DFT results

* low-density amorphous structure of InGaZnO<sub>4</sub> at 4.75 grams per cubic centimetre, In atom (bonded to 5 O; 3.04 Å from the defect) at interstitial H (charge -1; as a hydroxyl; nearest metals Ga at 2.3 Å, Zn at 2.4 Å, In at 2.6 Å, Zn at 2.9 Å and In at 3.0 Å): HSE06 on r2SCAN geometries (remark: such values missed their lab check, which had only other elements; a learned potential made the glass; metals trap two of the electrons, and in HSE06 such forms are almost never as stable as charge +1) ¹¹⁵In quadrupolar coupling constant C_Q -152 MHz